{"compound": "BaCaAl₄Se₄Te₄", "space_group": "C222", "method": "mBEEF", "remark": "doubtful: the cell and its end members may not have kept one structure", "E_mix (ref. BaAl₂Se₂Te₂ and CaAl₂Se₂Te₂, both Cccm) [meV per atom]": 2.805}